Simulation summary

PBEsol on HSE06 geometries run on monoclinic zirconia, defect pair of a Si-for-Zr substitution and an Y-for-Zr substitution (Si_Zr–Y_Zr), charge 0, spin 1/2, about C1 symmetry, nucleus: Zr with 7 O at 2.05 to 2.22 Å, 2.19 Å from the atom with the most spin (remark: a lower, rearranged state exists; the isotropic part lacks core polarization) finished: ⁹¹Zr anisotropic hyperfine coupling constant b (A∥ = a + 2b) = -0.95 MHz